## PbTe3Tl4 (I4/mcm), +0.75% biaxial strain in the (001) plane
PBEsol results
strain energy: 0.430 meV per atom
average of the two in-plane principal stresses (tension taken as positive): 0.471 GPa

## Ge2Y2Te5 (P-3m1), -1.5% biaxial strain in the (0001) plane
HSE06@PBE results
calculated electronic band gap: 1.3 eV

## Li2NaSb (Fm-3m), on the lattice of Li2NaBi
LDA results
mean distance to the closest neighbouring atom: 2.944 Å
average Sb-site bond length (8 nearest neighbors): 2.944 Å

## NiP2S6Ti (C2)
vdW-DF-cx results
calculated electronic band gap: 0.3 eV

## MnO (R-3m)
PBEsol results
largest single-site spin moment (m_max): 3.977 μB
experiment: ordered moment = 4.7 μB (NaCl type, rhombohedrally distorted, for Mn)

## KLaTi2O6 (P4/mmm), +1.5% biaxial strain in the (100) plane
LDA results
c lattice constant: 7.863 Å
calculated density: 5.234 g cm⁻³
mean distance to the closest neighbouring atom: 2.088 Å
smallest first-neighbour distance of potassium: 2.732 Å
longest K–X distance (X = first-shell neighbor): 2.893 Å
εzz (z normal to the (100) plane): -0.932 %

## SrPbSi2O6 (P4/mmm)
MACE-MPA-0 (machine-learned potential) results
atomic volume: 10 Å^3/atom

## Mo4S3Se2Te3 (Pm), +1% biaxial strain in the (001) plane
HSE06@PBE results
calculated electronic band gap: 0.9 eV